With r2SCAN+rVV10, we obtain for polar orthorhombic (Pca21) Hf0.25Zr0.75O2 with Gd on 12.5% of the cation sites and compensating vacancies on 3.12% of the O sites (zero external stress, one Zr21Hf7Gd4O62 SQS supercell, one domain, index 1 for the long axis and 3 for the polar axis, pointing along P relative to fluorite) (remark: not checked against measurements; the polar phase is strongly distorted; a more distorted form of the stress-free polar phase is lower; linear only in small strains) an e31 piezoelectric coefficient of -1.48 C/m², an e32 piezoelectric coefficient of -1.06 C/m², an e15 piezoelectric coefficient of 0.05 C/m² and an e24 piezoelectric coefficient of 0.78 C/m².
Calculations on a Zn atom (bonded to 4 O at 1.97 to 2.00 Å) in a-InGaZnO (In:Ga:Zn = 5:1:6) (pristine structure from quench run 3) with r2SCAN with semicore states (remark: such values missed their lab check; a learned potential made the glass) yield a C_Q(⁶⁷Zn) of 11.6 MHz.